First-principles data

## Rb₂Cu₂CrS₄ (#132)
r²SCAN results
local magnetic moment on Cr: 1.90 μB

## AcGa₃(BO₃)₄ (#155)
r²SCAN results
E(VB) − E(VB−1): 0.35 eV

## ScFe₂B₆ (#71)
r²SCAN results
Sc 3d projected DOS at the Fermi level (states/eV per Sc atom): 0.21
Fe 3d projected DOS at the Fermi level (states/eV per Fe atom): 0.74
B 2p projected DOS at the Fermi level (states/eV per B atom): 0.10

## ScTiAu₆ (#25)
r²SCAN results
magnon energy bandwidth: 173 meV

## HfTaSnC (#164)
r²SCAN results
elastic stiffness C11: 259 GPa
elastic stiffness C12: 89.2 GPa
elastic stiffness C13: 121 GPa
elastic stiffness C33: 290 GPa
elastic stiffness C44: 116 GPa
elastic stiffness C14: -0.6 GPa

## VRu₂P (#63)
r²SCAN results
n(V 3d) per atom summed over filled states: 3.8
V 3d-band center vs. EF (occupied states): -2.13 eV
n(Ru 4d) per atom summed over filled states: 7.3
Ru 4d-band center vs. EF (occupied states): -3.11 eV
n(P 3p) per atom summed over filled states: 3.4
P 3p-band center vs. EF (occupied states): -5.76 eV

## Li₂CuO₂ (#71)
r2SCAN shifted to the HSE06 gap results
direct absorption edge (α = 1 μm⁻¹): 3.95 eV
calculated excess of the optical onset over the energy gap: 0.48 eV
direct absorption edge (α = 10 μm⁻¹): 3.95 eV
coefficient of direct absorption for 589 nm light: 0.00 per μm
ideal solar cell efficiency for a 0.5 μm thick absorber with direct absorption only: 0.0 %

## Co(NH₃)₃(CN)₃ (#148)
r2SCAN+rVV10 results
formation enthalpy: -0.19 eV/atom